TaPtAl2 [Pmc21], (010) surface, 17.0 Å film | DFT (PBEsol) | workfunction: 4.12 eV
(11-20) rhombohedral FeCo surface [R-3m, No. 166], 8.9 Å thick layer | DFT (r2SCAN) | workfunction: 4.07 eV